PBEsol on HSE06 bands + SOC run on Al2BPAs2 (space group P3m1, No. 156) finished: directionally averaged electron mobility at 300 K = 704.8 cm2/V·s, μn (⊥ c, T = 300 K) = 942.6 cm2/V·s, c-axis electron mobility μn (300 K) = 229.1 cm2/V·s, mean μe in the strained plane at 300 K = 942.6 cm2/V·s, electron mobility perpendicular to the strained plane at 300 K = 229.1 cm2/V·s, μp at 300 K (isotropic average) = 371.6 cm2/V·s
PBEsol on HSE06 bands + SOC run on GaAlP2 (space group R3m), at 1.5 GPa finished: directionally averaged electron mobility at 300 K = 337.9 cm2/V·s, μn (⊥ c, T = 300 K) = 314.7 cm2/V·s, c-axis electron mobility μn (300 K) = 384.1 cm2/V·s, μp at 300 K (isotropic average) = 158.6 cm2/V·s, basal-plane hole mobility at 300 K = 172.4 cm2/V·s, c-axis μp at 300 K = 130.8 cm2/V·s
PBEsol on HSE06 bands + SOC run on Ge3Si5 (space group P-4m2) finished: directionally averaged electron mobility at 300 K = 843.7 cm2/V·s, μn (⊥ c, T = 300 K) = 977.6 cm2/V·s, c-axis electron mobility μn (300 K) = 576.0 cm2/V·s, mean μe in the strained plane at 300 K = 776.8 cm2/V·s, electron mobility perpendicular to the strained plane at 300 K = 977.6 cm2/V·s
PBEsol on HSE06 bands + SOC run on KCaSb (space group P4/nmm, No. 129) finished: directionally averaged electron mobility at 300 K = 58.85 cm2/V·s, μn (⊥ c, T = 300 K) = 60.98 cm2/V·s, c-axis electron mobility μn (300 K) = 54.61 cm2/V·s
PBEsol on HSE06 bands + SOC run on Al2BP3 (space group P3m1, No. 156), biaxial ε∥ = -1%, (0001) plane finished: directionally averaged electron mobility at 300 K = 474.6 cm2/V·s, mean μe in the strained plane at 300 K = 401.4 cm2/V·s, electron mobility perpendicular to the strained plane at 300 K = 620.9 cm2/V·s, μp at 300 K (isotropic average) = 192.8 cm2/V·s, average μh in the strain plane at 300 K = 259.5 cm2/V·s, hole mobility perpendicular to the strained plane at 300 K = 59.26 cm2/V·s
PBEsol on HSE06 bands + SOC run on B2NP (space group Pmc21, No. 26) finished: directionally averaged electron mobility at 300 K = 708.4 cm2/V·s, mean μe in the strained plane at 300 K = 701.6 cm2/V·s, hole mobility perpendicular to the strained plane at 300 K = 1893 cm2/V·s
PBEsol on HSE06 bands + SOC run on Ga3PAs2 (space group P3m1, No. 156), +0.5% uniaxial deformation along [0001] finished: directionally averaged electron mobility at 300 K = 4887 cm2/V·s, electron mobility parallel to the applied stress at 300 K = 4864 cm2/V·s, average electron mobility perpendicular to the stress at 300 K = 4898 cm2/V·s, μp at 300 K (isotropic average) = 572.6 cm2/V·s, hole mobility along the stress direction at 300 K = 189.6 cm2/V·s, 300 K mobility of holes averaged over directions perpendicular to the stress = 764.1 cm2/V·s
PBEsol on HSE06 bands + SOC run on SnSi7 (space group I-42m), -2% biaxial strain in the (001) plane (remark: doubtful) finished: directionally averaged electron mobility at 300 K = 1749 cm2/V·s, mean μe in the strained plane at 300 K = 1423 cm2/V·s, electron mobility perpendicular to the strained plane at 300 K = 2401 cm2/V·s, μp at 300 K (isotropic average) = 2494 cm2/V·s, average μh in the strain plane at 300 K = 2491 cm2/V·s, hole mobility perpendicular to the strained plane at 300 K = 2500 cm2/V·s
PBEsol on HSE06 bands + SOC run on B4P2AsSb (space group Amm2, No. 38) (remark: doubtful) finished: directionally averaged electron mobility at 300 K = 761.2 cm2/V·s, μp at 300 K (isotropic average) = 2482 cm2/V·s
PBEsol on HSE06 bands + SOC run on ordered AlP0.5Sb0.5 (space group P3m1, No. 156), at a pressure of 2 GPa finished: directionally averaged electron mobility at 300 K = 1598 cm2/V·s, μn (⊥ c, T = 300 K) = 1815 cm2/V·s, c-axis electron mobility μn (300 K) = 1166 cm2/V·s, μp at 300 K (isotropic average) = 588.8 cm2/V·s, basal-plane hole mobility at 300 K = 816.0 cm2/V·s, c-axis μp at 300 K = 134.4 cm2/V·s
PBEsol on HSE06 bands + SOC run on ordered Sc0.5Al0.5N (space group P3m1, No. 156), biaxial ε∥ = +2%, (11-20) plane finished: directionally averaged electron mobility at 300 K = 140.9 cm2/V·s, mean μe in the strained plane at 300 K = 125.1 cm2/V·s, electron mobility perpendicular to the strained plane at 300 K = 172.3 cm2/V·s
PBEsol on HSE06 bands + SOC run on CsMgSb (space group P4/nmm) finished: directionally averaged electron mobility at 300 K = 128.4 cm2/V·s, μn (⊥ c, T = 300 K) = 169.3 cm2/V·s, c-axis electron mobility μn (300 K) = 46.53 cm2/V·s, μp at 300 K (isotropic average) = 53.50 cm2/V·s, basal-plane hole mobility at 300 K = 73.22 cm2/V·s, c-axis μp at 300 K = 14.06 cm2/V·s
PBEsol on HSE06 bands + SOC run on calcium sulphide (space group P63/mmc, No. 194), -1% uniaxial deformation along [11-20] finished: directionally averaged electron mobility at 300 K = 52.55 cm2/V·s, electron mobility parallel to the applied stress at 300 K = 50.69 cm2/V·s, average electron mobility perpendicular to the stress at 300 K = 53.48 cm2/V·s
PBEsol on HSE06 bands + SOC run on TaRuAs (space group F-43m), +1.5% biaxial strain in the (111) plane finished: directionally averaged electron mobility at 300 K = 557.5 cm2/V·s, mean μe in the strained plane at 300 K = 588.0 cm2/V·s, electron mobility perpendicular to the strained plane at 300 K = 496.5 cm2/V·s, μp at 300 K (isotropic average) = 146.7 cm2/V·s, average μh in the strain plane at 300 K = 143.7 cm2/V·s, hole mobility perpendicular to the strained plane at 300 K = 152.6 cm2/V·s
PBEsol on HSE06 bands + SOC run on ordered In0.25Al0.75N (space group Amm2, No. 38), -1.6% uniaxial deformation along [100] finished: directionally averaged electron mobility at 300 K = 1002 cm2/V·s, electron mobility parallel to the applied stress at 300 K = 880.2 cm2/V·s, average electron mobility perpendicular to the stress at 300 K = 1063 cm2/V·s, μp at 300 K (isotropic average) = 75.78 cm2/V·s, hole mobility along the stress direction at 300 K = 173.1 cm2/V·s, 300 K mobility of holes averaged over directions perpendicular to the stress = 27.13 cm2/V·s
PBEsol on HSE06 bands + SOC run on AlBAs2 (space group R3m), -2% uniaxial strain along [1-100] finished: directionally averaged electron mobility at 300 K = 628.8 cm2/V·s, average electron mobility perpendicular to the stress at 300 K = 699.6 cm2/V·s